NbW₃Mo₂ (Imma, orthorhombic) by r²SCAN -> imaginary part of the dielectric constant due to interband transitions at 0.5 eV 24, imaginary part of the dielectric constant due to interband transitions at 0.75 eV 20, imaginary part of the dielectric constant due to interband transitions at 1 eV 28, imaginary part of the dielectric constant due to interband transitions at 1.25 eV 33, imaginary part of the dielectric constant due to interband transitions at 1.5 eV 32, imaginary part of the dielectric constant due to interband transitions at 2 eV 25
ordered NbW₂.₅Mo₂.₅ (C2/m, monoclinic) by r²SCAN -> imaginary part of the dielectric constant due to interband transitions at 0.5 eV 44, imaginary part of the dielectric constant due to interband transitions at 0.75 eV 24, imaginary part of the dielectric constant due to interband transitions at 1 eV 28, imaginary part of the dielectric constant due to interband transitions at 1.25 eV 32, imaginary part of the dielectric constant due to interband transitions at 1.5 eV 31, imaginary part of the dielectric constant due to interband transitions at 2 eV 26
La₄Mg₃Ni₂ (P2/m, monoclinic) by r²SCAN -> imaginary part of the dielectric constant due to interband transitions at 3 eV 9.2, imaginary part of the dielectric constant due to interband transitions at 5 eV 4.9
Ba₃Pd₇Cu₂ (R3̄m, rhombohedral) by r²SCAN -> imaginary part of the dielectric constant due to interband transitions at 0.5 eV 18, imaginary part of the dielectric constant due to interband transitions at 0.75 eV 12, imaginary part of the dielectric constant due to interband transitions at 1 eV 18, imaginary part of the dielectric constant due to interband transitions at 1.25 eV 22, imaginary part of the dielectric constant due to interband transitions at 1.5 eV 32, imaginary part of the dielectric constant due to interband transitions at 2 eV 22